Simulation summary

formula  system  theory  remark  segregation energy, E_seg, with respect to the most stable bulk site in Rh (negative for attraction) [eV]
F diffusion along the coincidence interface of Rh(111) with two sheets of graphene  cell matching 13:16, misorientation 13.9°, strain on graphene -1.6%/-1.6%  RPBE+D4  the same calculation in r2SCAN missed its lab check; an idealized interface; its electronic state is unsure; its dispersion energy is unsure  -3.43